[rev-vdW-DF2//r²SCAN+rVV10] otherwise unpassivated Si(001)-(2×1), reaction BH2* → BH* + H* (decomposition of an adsorbed fragment; the group's H moves to a surface Si atom that is three or more bonds from its site, and its B atom bonds to a surface Si atom that is two bonds from its site) at neighbouring atoms of two dimers in one row (Si-BH2 and Si-H), A = 2.36 nm² per surface cell (remark: r2SCAN+rVV10 missed its lab check on barriers; a state with two lone dangling bonds may have a lower, spin-polarized form; the reference surface isn't in its lowest form; the surface rearranged as it relaxed): barrier height = 1.35 eV, energy barrier of the reverse step = 1.96 eV